Calculated properties

RhAl in Pm-3m, Rh-site La, chemical-potential range limited by precipitation of the pure elements or by vacancies forming spontaneously, without other compounds as competing phases / optB86b-vdW on r2SCAN geometries (remark: not checked against measurements; may not be converged with the cell's size) / heat of solution of bulk lanthanum at the Rh-rich limit 5.73 eV / heat of solution of bulk lanthanum at the Al-rich limit 4.00 eV
NbN in P-6m2, Mn interstitial / r2SCAN (remark: not checked against measurements) / solution energy of Mn relative to bulk Mn 7.09 eV
OsAl in Pm-3m, Pt on Al's site / optB86b-vdW on r2SCAN geometries (remark: not checked against measurements) / solution energy of Pt relative to bulk Pt and bulk Al 1.71 eV
HfN in Fm-3m, Hf-site Ir, chemical-potential range limited by precipitation of the pure elements or by vacancies forming spontaneously, without other compounds as competing phases / optB86b-vdW on r2SCAN geometries (remark: not checked against measurements) / heat of solution of bulk iridium at the Hf-rich limit 4.80 eV / heat of solution of bulk iridium at the N-rich limit 3.14 eV
TaB2 in P6/mmm, Y on Ta's site / RPBE on r2SCAN geometries (remark: not checked against measurements) / solution energy of Y relative to bulk Y and bulk Ta -0.18 eV
IrSi in Pnma, F trapped at a vacancy of Si, F next to 4 Ir, including the vacancy's formation, F taken from HF with release of H2, removed Si referred to the pure element / PBEsol on rescaled r2SCAN geometries (remark: not checked against measurements) / dissolution energy neglecting zero-point vibrations 5.00 eV / E_sol incl. r2SCAN ZPE 4.93 eV
RuTi in Pm-3m, F bound to the Ru vacancy, 1 Ru and 4 Ti around the F atom, energy to form the vacancy counted, F2 gas as the F source, removed Ru placed in a pure Ru reservoir / r2SCAN+rVV10 on rescaled r2SCAN geometries (remark: not checked against measurements) / dissolution energy neglecting zero-point vibrations -0.06 eV / E_sol incl. r2SCAN ZPE -0.04 eV
W in Pm-3n, Be interstitial / RPBE on r2SCAN geometries (remark: not checked against measurements) / solution energy of Be relative to bulk Be 3.46 eV
TiN in Fm-3m, Ti-site Rh / optB86b-vdW on r2SCAN geometries (remark: not checked against measurements) / solution energy of Rh relative to bulk Rh and bulk Ti 5.96 eV
Ta2N in P-31m, N-site Ga, energetically preferred site among the inequivalent ones / PBEsol on r2SCAN geometries (remark: not checked against measurements) / defect formation energy of dissolved Ga, chemical potentials set by bulk Ga and N2 6.67 eV
MoSi2 in I4/mmm, B bound to the Mo vacancy, B coordinated by 4 Si and 3 Mo, vacancy formation energy included, B from B2H6 releasing H2, removed Mo referenced to elemental Mo / r2SCAN (remark: not checked against measurements; vacancy energies converge slowly with the cell's size in this crystal) / dissolution energy neglecting zero-point vibrations 5.55 eV / zero-point-corrected energy of solution ΔE_sol 5.22 eV
VC in Fm-3m, F bound to the V vacancy, F in a V vacancy surrounded by 5 V and 10 C, C host atoms displaced from ideal sites, vacancy creation included, F supplied by HF decomposition to H2, removed V to pure V / RPBE on rescaled r2SCAN geometries (remark: not checked against measurements; run without spin, though r2SCAN would give the crystal moments) / dissolution energy neglecting zero-point vibrations 3.59 eV / E_sol incl. r2SCAN ZPE 3.54 eV